Computed values

[DFT (PBEsol)] monoclinic Al₂Ga₂InAs₅ (Cm): directionally averaged hole effective mass (harmonic mean) = 0.130 m0, VRH shear modulus G = 37.63 GPa, VRH-averaged elastic modulus E = 95.13 GPa, VRH Poisson's ratio = 0.264, empirically estimated Vickers hardness = 5.682 GPa
[PBEsol+D3] tetragonal BiSrBaF (P4/nmm): directionally averaged hole effective mass (harmonic mean) = 0.522 m0, VRH shear modulus G = 14.11 GPa, VRH-averaged elastic modulus E = 36.91 GPa, c11 = 49.41 GPa, c12 = 23.98 GPa
[DFT (r2SCAN)] hexagonal LaKO₂ (P6₃/mmc) (remark: doubtful): directionally averaged hole effective mass (harmonic mean) = 1.823 m0
[rMGGAC] orthorhombic Rb₃CsTeHI (Imm2) (remark: doubtful): directionally averaged hole effective mass (harmonic mean) = 1.973 m0
[DFT (PBEsol)] Cd3HgS3Se (P3m1): directionally averaged hole effective mass (harmonic mean) = 0.147 m0, VRH shear modulus G = 16.25 GPa, VRH-averaged elastic modulus E = 44.60 GPa, c11 = 81.43 GPa, c12 = 49.91 GPa
[OFR2] tetragonal PbCuAgSiTe₄ (I-4): directionally averaged hole effective mass (harmonic mean) = 0.368 m0
[DFT (r2SCAN)] tetragonal Ca₄CsP₂As (P4/mmm): directionally averaged hole effective mass (harmonic mean) = 0.590 m0
[r2SCAN+D3(BJ)] monoclinic Bi₂KCsO₄ (C2): directionally averaged hole effective mass (harmonic mean) = 1.802 m0, highest zone-center phonon frequency of the computed cell = 556.4 cm⁻¹, formation energy referenced to the C2/c phases of KBiO₂ and CsBiO₂ = 30.54 meV per atom
[GAM] Ga2GeS (I-42d) (remark: doubtful: the gap is so narrow that the bands may be inverted): directionally averaged hole effective mass (harmonic mean) = 0.066 m0
[DFT (PBEsol)] rhombohedral MgBe₃SeTe₃ (R3m): directionally averaged hole effective mass (harmonic mean) = 0.420 m0, VRH shear modulus G = 26.89 GPa, VRH-averaged elastic modulus E = 69.23 GPa, c11 = 95.28 GPa, c12 = 31.30 GPa
[DFT (PBEsol)] LiLa2CuO2Te2 (P-4m2): directionally averaged hole effective mass (harmonic mean) = 0.443 m0, VRH shear modulus G = 38.06 GPa, VRH-averaged elastic modulus E = 96.09 GPa, c11 = 141.2 GPa, c12 = 41.05 GPa
[DFT (r2SCAN)] MgSnP2O8 (C2/m) (remark: doubtful): directionally averaged hole effective mass (harmonic mean) = 2.046 m0
[SCAN] hexagonal NaCsSe (P-6m2): directionally averaged hole effective mass (harmonic mean) = 0.801 m0
[DFT (r2SCAN)] monoclinic Zn₅MgS₂Se₂Te₂ (C2): directionally averaged hole effective mass (harmonic mean) = 0.330 m0, highest zone-center phonon frequency of the computed cell = 328.4 cm⁻¹, formation energy referenced to the Imm2 phases of Mg₃SSeTe and Zn₃SSeTe = -7.867 meV per atom
[DFT (PBEsol)] monoclinic HgSbOSe (C2): directionally averaged hole effective mass (harmonic mean) = 0.668 m0, VRH shear modulus G = 11.31 GPa, VRH-averaged elastic modulus E = 29.96 GPa, VRH Poisson's ratio = 0.324, longitudinal sound velocity vl (polycrystalline) = 2.293 km s⁻¹
[GLLB-SC] tetragonal ZrSi₃C₄ (P-4m2) (remark: doubtful): directionally averaged hole effective mass (harmonic mean) = 0.760 m0